OH adsorbed on chlorinated monoclinic HfO2(-111), with 2.3 terminal Cl and 6.9 bridging Cl per nm², coverage 0.76 per nm², intact | r2SCAN+rVV10 (remark: a bond of the surface opens) | min. d(O–Hf), adsorbate O to surface Hf 2.11 Å | shortest H···Cl hydrogen-bond distance (adsorbate O-H donor) 2.16 Å | largest adsorption-induced change in O-H bond length 0.017 Å